DFT results

We ran PBEsol on a neutral native Si interstitial in monoclinic Ca$_{2}$Al$_{3}$Si$_{4}$ (No. 4) (periodic cell with 36 atoms) and found that its density of states within about 0.4 eV of the Fermi level is 0.388 states/eV per atom. When a neutral Al-on-Rh antisite in cubic RhPdCuAl (No. 216) (periodic cell with 32 atoms) is calculated with r2SCAN, the density of states within about 0.4 eV of the Fermi level is 0.294 states/eV per atom. When a substitutional Fe impurity at the Ni site (next to 1 Co, 1 Ge, 7 Ni and 4 Si) in monoclinic CoNi$_{7}$Si$_{2}$Ge$_{2}$ (No. 6) (1-in-14 replacement) is calculated with r2SCAN+rVV10, the density of states within about 0.4 eV of the Fermi level is 0.541 states/eV per atom. When a substitutional vanadium impurity at the In site in cubic Pd$_{3}$In (No. 221) (1-in-8 replacement) is calculated with r2SCAN, the density of states within about 0.4 eV of the Fermi level is 0.626 states/eV per atom. We ran HSE06 on a neutral Fe interstitial in rock-salt InAs (Fm-3m) (32-atom cell) and found that its density of states within about 0.4 eV of the Fermi level is 0.380 states/eV per atom, its spin polarisation near the Fermi level is 9.59 %, its net spin moment of the cell is 4.075 μB and its largest spin moment on one atom is 3.198 μB. We ran HSE06 on a substitutional Pt impurity at the Rh site (site 1 of 3) in orthorhombic La$_{2}$Rh$_{5}$B$_{4}$ (No. 69) (1-in-15 replacement) and found that its density of states within about 0.4 eV of the Fermi level is 0.274 states/eV per atom. When a substitutional Nb impurity at the Pd site in B2 MnPd (No. 221) (1-in-16 replacement) is calculated with PBEsol, the density of states within about 0.4 eV of the Fermi level is 0.736 states/eV per atom and the largest spin moment on one atom is 3.808 μB. We ran r2SCAN on a neutral Ba vacancy defect (site 1 of 2) in trigonal Ba$_{3}$Fe$_{2}$InO$_{9}$ (No. 164) (periodic cell with 30 atoms) and found that its density of states within about 0.4 eV of the Fermi level is 0.249 states/eV per atom, its net spin moment of the cell is 14.72 μB and its largest spin moment on one atom is 3.004 μB. When a neutral As vacancy defect in tetragonal TiRh$_{5}$As (No. 123) (periodic cell with 28 atoms) is calculated with PBEsol, the density of states within about 0.4 eV of the Fermi level is 0.941 states/eV per atom. When Cu substituting for Pd in MgRh2PdB (P2/m) (1 in 6) is calculated with PBEsol, the density of states within about 0.4 eV of the Fermi level is 0.716 states/eV per atom. When In3Ga3N5As (Cm) is calculated with LDA, the density of states within about 0.4 eV of the Fermi level is 0.085 states/eV per atom. We ran optB86b-vdW on a substitutional Sr impurity at the Y site in tetragonal YB$_{4}$ (No. 127) (1-in-8 replacement) and found that its density of states within about 0.4 eV of the Fermi level is 0.126 states/eV per atom.